According to r2SCAN, the point defect Cd_Al in monoclinic Ag3Al (C2/m, monoclinic) (on 1 of 8 sublattice sites) has a substitution energy of -0.1 eV. According to HSE06, the point defect As_Si in orthorhombic Ca4Al3Si (Pmm2, orthorhombic) (on 1 of 4 sublattice sites) has a substitution energy of -1.4 eV. According to SCAN+rVV10, the point defect Ca_Zn in kesterite Cu2ZnSnS4 (on 1 of 4 sublattice sites) (remark: doubtful: it includes the strain energy of another functional's geometry) has a substitution energy of -1.9 eV. At the MS1 level, the point defect Na_Zr in orthorhombic Hf2ZrIrAu2Al3 (Amm2, orthorhombic) (on 1 of 4 sublattice sites) (remark: doubtful: it includes the strain energy of another functional's geometry) shows a substitution energy of 2.5 eV. At the rVV10 level, the point defect In_Pd in tetragonal SrPdZnGe2 (I-4m2, tetragonal) (on 1 of 5 sublattice sites) (remark: doubtful: it includes the strain energy of another functional's geometry) shows a substitution energy of 1.1 eV. At the PBEsol level, the point defect Pt_Pd (site 1 of 4) in tetragonal LaHf2Pd9 (P4/mmm, tetragonal) (on 1 of 18 sublattice sites) shows a substitution energy of -0.1 eV. At the HSE06 level, the point defect Ga_Al (site 6 of 6) in monoclinic Al6N2P3As (Cm, monoclinic) (on 1 of 18 sublattice sites) shows a substitution energy of 0.8 eV. At the PET-OMat-S (machine-learned potential) level, the point defect Mn_Fe in tetragonal FeRh3Al2 (P4/mmm, tetragonal) (on 1 of 4 sublattice sites) shows a substitution energy of -0.4 eV. At the BEEF-vdW level, As substituting for S in Zr5S2Se8 (P-1) (1 in 4) (remark: doubtful: it includes the strain energy of another functional's geometry) shows a substitution energy of 2.4 eV. At the PBEsol level, the point defect Cd_In in monoclinic Mg7In2Ga2 (C2/m, monoclinic) (on 1 of 6 sublattice sites) shows a substitution energy of 0.0 eV. According to r2SCAN, the point defect Co_Ni in tetragonal PtPd4Ni4 (I4/mmm, tetragonal) (on 1 of 12 sublattice sites) has a substitution energy of -0.1 eV. According to LDA, Pb substituting for In (site 5 of 6) in In6PAs2Sb3 (P1) (1 in 12) (remark: doubtful) has a substitution energy of 0.8 eV. According to PET-OMat-S (machine-learned potential), the point defect Ir_Pt (4-fold site) in tetragonal Ba2Pt3AuGa4 (P-4m2, tetragonal) (on 1 of 12 sublattice sites) has a substitution energy of 1.0 eV. At the r2SCAN level, the point defect Se_C in hexagonal WC (P-6m2, hexagonal) (on 1 of 18 sublattice sites) shows a substitution energy of 3.5 eV. According to BEEF-vdW, B substituting for Si in Ag2ZnSiTe4 (I-42m) (1 in 5) (remark: doubtful: it includes the strain energy of another functional's geometry) has a substitution energy of 1.2 eV. At the HSE06 level, the point defect Cd_Zn (site 1 of 3) in tetragonal SrZn11 (I41/amd, tetragonal) (on 1 of 22 sublattice sites) shows a substitution energy of 0.0 eV. At the r2SCAN+SOC level, Zn substituting for Ag in SrAgSi (I-4m2) (1 in 10) (remark: doubtful: it includes the strain energy of another functional's geometry) shows a substitution energy of -0.2 eV. At the HSE06 level, Hf substituting for Au (next to 10 Au and 2 Sn) in Au5Sn (R32) (1 in 20) (remark: doubtful) shows a substitution energy of -1.1 eV. At the LDA level, the point defect Bi_Te in tetragonal Cs2TeI4 (I4/mmm, tetragonal) (on 1 of 4 sublattice sites) (remark: doubtful: it includes the strain energy of another functional's geometry) shows a substitution energy of -0.1 eV. According to r2SCAN, Pt substituting for Cu (next to 5 In and 9 Ni) in Ni5Cu3In4 (P3m1) (1 in 9) has a substitution energy of -0.6 eV. According to r2SCAN, the point defect Sn_Si (site 6 of 6) in orthorhombic Si2CGe (Pmm2, orthorhombic) (on 1 of 24 sublattice sites) has a substitution energy of 1.4 eV. At the r2SCAN+rVV10 level, O substituting for N (site 3 of 5) in Hf3Zr3CN5 (Pmm2) (1 in 10) shows a substitution energy of -1.5 eV. According to PBEsol, a vanadium dopant on a Si site in orthorhombic BeSiN2 (on 1 of 8 sublattice sites) has a substitution energy of 2.5 eV. According to WC, the point defect Ge_As (site 2 of 2) in a sheet of As2O3 (on 1 of 8 sublattice sites) (remark: doubtful: it includes the strain energy of another functional's geometry) has a substitution energy of 0.4 eV. At the PBEsol level, the point defect Au_Zn (site 2 of 2) in orthorhombic MgZn3Te4 (Amm2, orthorhombic) (on 1 of 12 sublattice sites) shows a substitution energy of 1.3 eV. According to HSE06, the point defect Ir_Ag in L1₂-ordered Pt3Ag (on 1 of 8 sublattice sites) has a substitution energy of 0.3 eV. At the MS0 level, Au substituting for Pd in RhPd3As8 (R-3) (1 in 6) (remark: doubtful: it includes the strain energy of another functional's geometry) shows a substitution energy of 0.6 eV. At the r2SCAN level, Au substituting for Pb in β-PbO2 (P42/mnm) (1 in 8) shows a substitution energy of 3.5 eV. At the SCAN+rVV10 level, the point defect Pb_Ga (site 2 of 2) in tetragonal MnGa2O4 (I-4, tetragonal) (on 1 of 10 sublattice sites) (remark: doubtful: it includes the strain energy of another functional's geometry) shows a substitution energy of 3.4 eV. At the r2SCAN level, the point defect Co_Ni in tetragonal MgNiAu6 (P4/mmm, tetragonal) (on 1 of 4 sublattice sites) (remark: doubtful) shows a substitution energy of 0.0 eV. According to PBEsol, Mo substituting for Ru in B2 VRu (Pm-3m) (1 in 16) has a substitution energy of -0.6 eV. At the r2SCAN level, the point defect Te_Cu (site 1 of 2) in orthorhombic Cu3PS4 (Pmn21, orthorhombic) (on 1 of 12 sublattice sites) shows a substitution energy of 3.1 eV.